RPBE ΔSCF on r2SCAN+rVV10 geometries predicts that a C atom (in CO; bonded to O, and to 3 Rh of the surface; one of 2 alike) of reacted dicobalt hexacarbonyl tert-butylacetylene (split into C10H10Co2O4 (on Rh) and 2 × CO (on Rh)) on bare Rh(111) (coverage 1.01 per nm²) (remark: not checked against measurements; other products may be lower) has a core-level C 1s binding-energy shift (relative to C bonded to O and Co in gaseous CCTBA, a mean over 6 such atoms, after adding the adsorbate-free surface's work function) of -2.73 eV. all-electron r2SCAN ΔSCF on r2SCAN+rVV10 geometries gives a C atom (bonded to O and Fe; the lower in binding energy of 2 such; one of 3 alike) of gaseous pentacarbonyliron (Fe(CO)5) (isolated molecule) a ΔBE(C 1s) vs. gas-phase CH<sub>4</sub> (reference C bonded to 4 H) of 2.88 eV. r2SCAN ΔSCF on r2SCAN+rVV10 geometries gives a C atom (bonded to H and 2 C; one of 3 alike) of intact adsorbed HfCp(NMe2)3 on hydroxylated (-111) face of monoclinic-phase ZrO<sub>2</sub> bearing 4.5 bridging OH groups per square nanometer (coverage 0.75 per nm²) (remark: not checked against measurements; partly dissociated, with a bond stretched by over 18%; at best metastable, as a reacted form is lower; a bond of the surface opens) a C 1s chemical shift ΔE<sub>b</sub> against C with H, 2 C and Hf neighbours in HfCp(NMe2)3 vapour of -1.68 eV, an initial-state part of the C 1s shift (relative to C bonded to H, 2 C and Hf in gaseous HfCp(NMe2)3) of -0.62 eV and a final-state relaxation contribution to the C 1s core-level shift, referenced to C bonded to H, 2 C and Hf in the free HfCp(NMe2)3 molecule of -1.06 eV. r2SCAN ΔSCF on r2SCAN+rVV10 geometries gives a C atom (in C6H6, which has no bond to the surface; bonded to H and 2 C; one of 6 alike) of reacted (benzene)(1,3-cyclohexadiene)ruthenium (split into C6H8Ru (on O and Ru) and C6H6 (with no bond to the surface)) on (2×2)-O_hcp/Ru(0001) at θ_O = 0.25 (coverage 0.99 per nm²) (remark: not checked against measurements; other products may be lower; a charge-transfer final state, so the main line may lie higher) a core-level C 1s binding-energy shift (relative to C bonded to H, 2 C and Ru in gaseous Ru(C6H6)(chd), a mean over 6 such atoms, after adding the adsorbate-free surface's work function) of -0.87 eV and a final-state (screening) part of the C 1s shift (relative to C bonded to H, 2 C and Ru in gaseous Ru(C6H6)(chd), a mean over 6 such atoms, after adding the adsorbate-free surface's work function) of -1.71 eV. r2SCAN ΔSCF on r2SCAN+rVV10 geometries gives a C atom (bonded to 3 H and Si) of intact adsorbed SiMe(OMe)3 on adsorbate-free Cu(111) (coverage 1.14 per nm²) (remark: not checked against measurements; the hole is probably overscreened in this small cell) a core-level C 1s binding-energy shift (relative to C bonded to 3 H and Si in gaseous SiMe(OMe)3, after adding the adsorbate-free surface's work function) of 0.03 eV and a final-state (screening) part of the C 1s shift (relative to C bonded to 3 H and Si in gaseous SiMe(OMe)3, after adding the adsorbate-free surface's work function) of -1.53 eV. HSE06 ΔSCF on r2SCAN+rVV10 geometries gives a C atom (in a molecule with no bond to the surface; bonded to 3 H and N; one of 10 alike) of intact adsorbed Ta(NMe2)5 on α-cristobalite SiO2(101) with 4.9 single silanols per nm² (coverage 0.61 per nm²) (remark: not checked against measurements; at best metastable, as a reacted form is lower) a ΔBE(C 1s) referenced to C with 3 H neighbors and one N neighbor in gaseous Ta(NMe2)5 of -0.15 eV. r2SCAN ΔSCF on r2SCAN+rVV10 geometries predicts that a C atom (in a molecule with no bond to the surface; bonded to 3 H and C) of intact adsorbed EtCOOH on Si(100)-(2×1), with one OH and one H on each dimer, and every OH on the same side of the row (coverage 0.85 per nm²) (remark: not checked against measurements; the surface is metastable, as it has a lower form; at best metastable, as a reacted form is lower) has a ΔBE C 1s (ref. C bonded to 3 H and C in gas-phase EtCOOH) of -1.02 eV, an initial-state part of the C 1s shift (relative to C bonded to 3 H and C in gaseous EtCOOH) of 0.22 eV and a final-state (screening) part of the C 1s shift (relative to C bonded to 3 H and C in gaseous EtCOOH) of -1.24 eV. HSE06 ΔSCF on r2SCAN+rVV10 geometries gives a C atom (in C13H17HfO; bonded to H, 2 C and Hf; one of 8 alike) of the adsorbed product of the step N-H* + Hf(MeCp)2Me(OMe) → N-Hf(MeCp)2(OMe)* + CH4 on β-Si<sub>3</sub>N<sub>4</sub> (0001) facet functionalized with NH<sub>2</sub> at 6.0/nm² and NH at 6.0/nm² (coverage 0.67 per nm²) (remark: not checked against measurements; the product may have lower forms) a core-level C 1s binding-energy shift (relative to C bonded to H, 2 C and Hf in gaseous Hf(MeCp)2Me(OMe), a mean over 4 such atoms) of -0.99 eV. PBEsol ΔSCF on r2SCAN+rVV10 geometries gives a C atom (bonded to H and 2 C, and to Ta of the surface; C-C 1.49 Å, C-surface Ta 2.29 Å; one of 2 alike) of intact adsorbed benzene on bare cubic TaN(100), distorted (coverage 0.65 per nm²) (remark: not checked against measurements; the thin slab distorts; the surface is metastable, as it has a lower form; the slab is probably too thin, so it may be 0.4 eV off) a core-level C 1s binding-energy shift (relative to C bonded to H and 2 C in gaseous C6H6, after adding the adsorbate-free surface's work function) of -2.69 eV. RPBE ΔSCF on r2SCAN+rVV10 geometries predicts that a C atom (in C6H14N; bonded to 3 H and C; one of 4 alike) of the adsorbed product of the step SiH3(NiPr2) → SiH3* + NiPr2* on adsorbate-free W(110) (coverage 0.88 per nm²) (remark: not checked against measurements; the product may have lower forms) has a C 1s CLS (reference: C bonded to 3 H and C in SiH<sub>3</sub>(NiPr<sub>2</sub>) gas, adsorbate-free surface WF added) of -1.03 eV. PBEsol ΔSCF on r2SCAN+rVV10 geometries predicts that a C atom (in C5H4; bonded to 2 C, and to 2 Ir of the surface) of the adsorbed product of the step C5H5* → C5H4* + H* (earlier: Cp is adsorbed alone) on bare Ir(111) (coverage 0.98 per nm²) (remark: not checked against measurements; the product may have lower forms) has a core-level C 1s binding-energy shift (relative to C bonded to H and 2 C in gaseous CpH, C-C 1.35 to 1.46 Å, after adding the adsorbate-free surface's work function) of -0.46 eV. HSE06 ΔSCF on r2SCAN+rVV10 geometries gives a C atom (in C4H13N2OTi; bonded to 3 H and N; one of 4 alike) of the adsorbed product of the step O-Ti(NMe2)3* + OH → O-Ti(NMe2)2(OH)* + NMe2 (earlier: Ti(NMe2)4 binds at O-H and loses NMe2 as HNMe2) on hydroxylated anatase TiO<sub>2</sub>(001) surface (4.7 terminal OH/nm²) (coverage 0.78 per nm²) (remark: not checked against measurements; the real surface's full reconstruction is left out; the product may have lower forms) a core-level C 1s binding-energy shift relative to C bonded to 3 H and N in gaseous Ti(NMe2)4, a mean over 8 such atoms of -0.32 eV. r2SCAN ΔSCF on r2SCAN+rVV10 geometries gives a C atom (in C6H6N; bonded to H and 2 C; one of 2 alike) of the adsorbed product of the step aniline → NHPh* + H* (aniline dissociates at a bond to H) on adsorbate-free Co(0001) (coverage 1.19 per nm²) (remark: not checked against measurements; the product may have lower forms) a core-level C 1s binding-energy shift (relative to C bonded to H and 2 C in gaseous aniline, C-C 1.39 to 1.40 Å, after adding the adsorbate-free surface's work function) of -0.18 eV, an initial-state part of the C 1s shift (relative to C bonded to H and 2 C in gaseous aniline, C-C 1.39 to 1.40 Å, after adding the adsorbate-free surface's work function) of 2.64 eV and a final-state (screening) part of the C 1s shift (relative to C bonded to H and 2 C in gaseous aniline, C-C 1.39 to 1.40 Å, after adding the adsorbate-free surface's work function) of -2.82 eV. PBEsol ΔSCF on r2SCAN+rVV10 geometries predicts that a C atom (in C8H20N2Si; bonded to 3 H and C; 3.1 Å above the adsorbate-free surface's top heavy atom; one of 2 alike) of reacted SiH2(NEt2)2 (split into C8H21N2Si (on Mo) and H (on Mo)) on bare Mo(110) (coverage 0.65 per nm²) (remark: not checked against measurements; other products may be lower) has a core-level C 1s binding-energy shift (relative to C bonded to 3 H and C in gaseous SiH2(NEt2)2, after adding the adsorbate-free surface's work function) of -0.86 eV. r2SCAN ΔSCF on r2SCAN+rVV10 geometries predicts that a C atom (in C8H17Cu2N2; bonded to H, N and 2 C; one of 2 alike) of the adsorbed product of the step O-H* + [Cu(iPr-amd)]2 → O-Cu2(iPr-amd)* + HiPr-amd (iPr-amd = N,N'-diisopropylacetamidinato) on hydroxylated α-Al<sub>2</sub>O<sub>3</sub>(0001) surface with 15.3 bridging OH groups per nm² (coverage 0.73 per nm²) (remark: not checked against measurements; the product may have lower forms) has a core-level C 1s binding-energy shift (relative to C bonded to H, N and 2 C in gaseous [Cu(iPr-amd)]2) of -0.52 eV, an initial-state part of the C 1s shift (relative to C bonded to H, N and 2 C in gaseous [Cu(iPr-amd)]2) of 0.03 eV and a final-state (screening) part of the C 1s shift (relative to C bonded to H, N and 2 C in gaseous [Cu(iPr-amd)]2) of -0.55 eV. HSE06 ΔSCF on r2SCAN+rVV10 geometries predicts that a C atom (in C7H11NZr; bonded to 3 H and N; one of 2 alike) of the adsorbed product of the step O-H* + O-Zr(C5H5)(NMe2)2* → (O)2Zr(C5H5)(NMe2)* + HNMe2 (earlier: ZrCp(NMe2)3 binds at O-H and loses NMe2 as HNMe2) on hydroxylated hexagonal La<sub>2</sub>O<sub>3</sub>(0001) with a surface OH concentration of 10.0 × 10¹⁴ cm⁻² (coverage 0.83 per nm²) (remark: not checked against measurements; one of several forms of this termination; the surface is metastable, as it has a lower form; the product may have lower forms; a little less sure, as it converged slowly) has a ΔE<sub>B</sub>(C 1s) vs. gas-phase CpZr[N(CH3)2]3 (C bonded to 3 H and N) of -1.75 eV.